Calculated properties

## RuMoV(101) surface in P4/nmm, t_film = 11.5 Å
SOGGA results
WF: 4.00 eV

## V₅Nb₅TiTa in P2/m
rev-vdW-DF2 results
remark: doubtful: it includes the strain energy of another functional's geometry
formation energy per atom: 0.08 eV/atom